DFT-LDA gives the (101̄0) facet of C₆Si₅Sn (space group P31m, trigonal) (14.3 Å film) a computed Eg of 1.74 eV.
PBE+D3(BJ) gives a two-dimensional crystal of NbSSe (space group R3m, rhombohedral) (3 layers) an energy of cleavage of 0.62 J m⁻².
GGA-PBE predicts that the (001) facet of GeNi₂Si (space group P2₁/m, monoclinic) (17.0 Å film) has a density of states within about 0.2 eV of the Fermi energy of 0.348 states/eV per atom.
rev-vdW-DF2 gives GeS₂Sb₂Te₂ (space group R3m, rhombohedral) (remark: doubtful: the gap is so narrow that the bands may be inverted) a hole conductivity effective mass (directional harmonic mean) of 0.087 m_e.